ωB97X-D3(BJ) predicts that the product complex for the gas-phase ligand-exchange reaction Nb(CH3)3Cl2 + BH3 → NbH(CH3)2Cl2 + BH2CH3 (S = 0) has a B–C separation for the bond created by the reaction of 1.57 Å and a Mayer bond order of the new B–C bond made by the reaction of 1.23.
ωB97X-V gives the transition state of the gas-phase ligand exchange W(CH3)6 + BH3 → WH(CH3)5 + BH2CH3 (singlet path) a r_B–C (forming bond) of 2.49 Å and a Mayer bond order of the developing boron–carbon bond of 0.16.
ωB97X-D3(BJ) gives the first-order saddle point on the gas-phase protolysis pathway from BH(CH3)2 + H2 to BH2CH3 + CH4 (on the singlet surface) a length of the B-C bond being cleaved of 1.77 Å, a breaking-bond B-C MBO of 0.71, a length of the breaking H–H bond of 1.09 Å, a Mayer bond order of the breaking H-H bond of 0.36, a r_B–H (forming bond) of 1.29 Å and a Mayer bond order of the developing boron–hydrogen bond of 0.55.